ordered Cd0.125Zn0.875O [Pmm2], neutral O vacancy (V_O) (site 2 of 5), 32-atom cell
functional: evGW0@PBEsol
calculated largest gap near EF: 1.798 eV
calculated electronic gap between occupied and empty levels: 1.798 eV

vacancy-ordered double perovskite Rb2HfCl6 [Fm-3m], substitutional Te on the Hf site (Te_Hf), 1 in 4
functional: DD-PBE0
calculated largest gap near EF: 5.771 eV
calculated electronic gap between occupied and empty levels: 5.771 eV

Ag5InSn [C2/c], neutral Sn-on-In antisite, 28-atom cell
functional: r2SCAN meta-GGA
DOS near EF (about ±0.4 eV): 0.258 states/eV per atom

BeCd4SSe4 [R3m], neutral Se vacancy (V_Se) (site 3 of 4), 40-atom cell
functional: r2SCAN meta-GGA
largest host-atom relaxation distance: 0.581 Å

GaAl5N5P [R3]
functional: DFT (PBEsol)
cell length a: 5.624 Å
length of lattice vector c: 15.71 Å

AuGa2 [I4/mmm], substitutional Cd on the Ga site (Cd_Ga), under -1% of biaxial strain in the (001) plane, 1 in 16
functional: DFT (PBEsol)
substitutional energy: 0.4 eV

ordered Cd0.75Zn0.25Se [Pm], neutral Cd vacancy (V_Cd) (site 3 of 3), 32-atom cell, from the pure elements
functional: r2SCAN+D4
remark: doubtful: it includes the strain energy of another functional's geometry
defect formation energy: 3.8 eV

AgGeSeS2 [C2/m], 2D slab, 2 layers
functional: r2SCAN meta-GGA
calculated band gap: 0.0 eV